First-principles data

Bi2Sb2Se3Te3 in R3m by r²SCAN+rVV10 => enthalpy of formation -0.29 eV/atom
Al2PdRu in P4/mmm, (001) surface by r²SCAN => γ_surf 2.02 J m⁻²
Ag3S4Sb in Pmn2_1 by HSEsol => enthalpy of formation -0.18 eV/atom
Ca5MgO6 in C2/m by G₀W₀@r²SCAN => calculated direct QP gap (G₀W₀+SOC) 6.96 eV, lowest direct bandgap relative to the fundamental bandgap (one-shot GW with spin-orbit interaction) 0.19 eV
BeFO4PSr in P2_1/c, (10-2) surface by band alignment in G0W0 (on r²SCAN's bands) => G0W0 ionization potential of the most stable surface 9.38 eV, G0W0 electron affinity of the most stable surface -0.36 eV
Be31CoO32 in Fmm2 by r²SCAN0 => calculated band gap Eg 6.94 eV
lithium lead iodide (LiPbI3) in P2_1/m by r²SCAN => shear modulus G 5 GPa, Young's modulus E 13 GPa
Cd4SSe2Te in I-42m by DD-r²SCANH with spin-orbit coupling => excess of the smallest direct bandgap over the fundamental bandgap at the DD-r2SCANH level 0.00 eV
Ag5BiO4 in P21/c by HSE => enthalpy of formation -0.32 eV/atom
Al3Fe8 in R-3m by r²SCAN+rVV10 => enthalpy of formation -0.17 eV/atom
tetragonal tungsten disilicide by r²SCAN => crystal density 9.90 g/cm^3, formation energy with respect to competing phases -101 meV atom⁻¹, atomization energy per atom 6.08 eV/atom, total density of states (TDOS) at EF 0.06 per eV per atom; vs expt.: density = 9.86 g/cm³
IrPrSn2 in Immm by r²SCAN => enthalpy of formation -0.75 eV/atom
Br8Hg3Rb2 in Cm by r²SCAN+rVV10 => bulk modulus B 11 GPa
CaCoOS in P63mc, (10-10) surface by r²SCAN+U => γ_surf 0.76 J m⁻²
Cd7MgTe8 in F-43m, start: r²SCAN by GW (G₀W₀@r²SCAN) => calculated band gap Eg 1.99 eV
PdRb2Se2 in Immm, Vac_Se center by the study of a defect (r²SCAN+rVV10, against HSE06's band edges) => energy of formation of the defect with the Fermi energy at the gap centre, in the growth limit that favours it 1.44 eV
LiTe2Tl in I-42d by r²SCAN+rVV10 => shear modulus G 10 GPa, Young's modulus E 26 GPa
ilmenite-type zinc metatitanate in R-3, (0001) surface by band alignment in G0W0 (on r²SCAN's bands) => IP (G0W0) 7.66 eV, E_vac − E_CBM (G_0W_0) 2.62 eV
PaSbO5 in C2/c by r²SCAN => crystal density 7.26 g/cm^3, formation energy with respect to competing phases -72 meV atom⁻¹, atomization energy per atom 6.01 eV/atom
CdCu2S4Si in I-42m, (001) surface by r²SCAN (remark: may be polar) => γ_surf 1.31 J m⁻²
FeB-type titanium monosilicide in Pnma, temperature: 1600 by PET-MAD, by classical dynamics => mean linear thermal expansion coefficient from 300 to 1600 K by molecular dynamics with a universal interatomic potential 10.7 ppm/K
Mg3In2S6 in C2 by r²SCAN => average volume per atom 20.2 Å³/atom
Ga15Ge4PtSb8Te4 in Cm, (311) surface by r²SCAN+rVV10 => γ_surf 0.70 J m⁻²
Zr36B18N18Cl in Cm, no spin by r²SCAN => average volume per atom 13.0 Å³/atom